Calculated properties

- Pd<sub>2</sub>Pt<sub>2</sub>Cu in Cmcm: DFT (PBEsol) lowest zone-center optical phonon frequency (negative if imaginary) 73.80 cm^-1